Pollmann-Büttner model on r2SCAN+rVV10, with the ions' screening gives Tl2TeBr4 (I4/mmm) a direct exciton binding energy including phonon screening of 0.2684 eV and a radius of the direct exciton with lattice screening of 3.8 Å.